- ordered Sn0.5Si0.5O2 in C2, at 4 GPa: HSE06 theoretical direct band gap 4.689 eV
- L12 trinickel silicide, +1.2% biaxial strain in the (111) plane: PBEsol lowest zone-centre optic mode frequency (negative when imaginary) 197.8 1/cm
- LuKTe2 in I4/mcm: SevenNet-0 (machine-learned potential) bulk elastic modulus 14 GPa
- BaZrPI in R3m, -2.4% biaxial strain in the (10-10) plane: PBEsol average volume per atom 28 Å3/atom
- indium antimonate in P3121: HSE06@PBE theoretical direct band gap 3.403 eV
- Li8BaSrB4O12 in Cmmm: PBEsol electron band mass 0.63 m_e
- LAO in P3m1: PW91 E_f -2.9 eV/atom [lab value: LaAlO3 (perovskite, R-3c): formation enthalpy = -1801.6 kJ/mol (298 K)]
- Rh3Si2 in P-3m1: PBE density of states N(E) averaged over approximately E_F ± 0.2 eV 0.244 states/eV per atom
- Ti2VMoN2 in Imm2, +2% uniaxial strain along [010]: PET-OMat-S (machine-learned potential) average volume per atom 12 Å3/atom
- alpha-PbO2-type titania, -1% uniaxial strain along [001]: PBEsol (remark: without LO-TO splitting) highest optical phonon frequency at Γ 808 1/cm [lab value: unstrained TiO2 (rutile, P42/mnm): highest zone-centre phonon = 826 cm⁻¹ (B2g, highest Raman-active mode)]
- HfZrTiN3 in P3m1: PET-MAD-S 1.6 (machine-learned potential) lowest zone-centre optic mode frequency (negative when imaginary) 115.5 1/cm
- In2AlGaAs3Sb in Amm2, Amm2 order with 100% unlike pairs: PET-MAD-S 1.6 (machine-learned potential) longitudinal sound speed in the polycrystalline material 4.291 km s⁻¹, isotropic aggregate V_S 2.391 km s⁻¹, Debye temperature (elastic) 264.1 K